Simulation summary

Calculations on hexagonal N1 Zr3 (space group P6322) with r2SCAN (remark: doubtful: the average over energy may be far from the value at the Fermi level itself, and can even change the other way) yield a density of states within about 0.2 eV of the Fermi level of 0.527 states/eV per atom.

Calculations on trigonal magnesium germanium nitride (space group P3m1) (uniaxial strain ε = -2% along [0001]) with PBEsol on HSE06 bands+SOC yield an electron mobility at 300 K (mean over directions) of 615.4 cm²/(V s), an electron mobility at 300 K (along the stress) of 494.0 cm²/(V s) and an electron mobility at 300 K (across the stress, on average) of 676.1 cm²/(V s).

With LDA, we obtain for tetragonal Ag1 Cu1 Hg1 Se4 Si1 (space group I-4) a volume of 23.0 Å³/atom.

With PET-MAD-S 1.6 (machine-learned potential), we obtain for orthorhombic Ag3 P2 Pt3 Y2 (space group Fmm2) a transverse speed of sound in a polycrystal of 2.159 km/s and an elastic Debye temperature of 271.7 K.

Calculations on Ga2AlB2N5 (space group Cm) with PBEsol yield a volume of 8.8 Å³/atom.

Calculations on Y2InTaO7 (space group Ama2) with r2SCAN yield a formation energy of -3.22 eV/atom.

Calculations on rhombohedral H1 Mg2 P1 (space group R-3m) with TM (remark: doubtful) yield a hole mass (harmonic mean over directions) of 0.485 m_e.

Calculations on rhombohedral Cs1 S1 Sc1 Te1 (space group R3m) with r2SCAN yield a calculated band gap of 1.02 eV.